{"compound": "NiCuGa", "space_group": "Amm2", "method": "OFR2", "formation energy [eV/atom]": -0.2}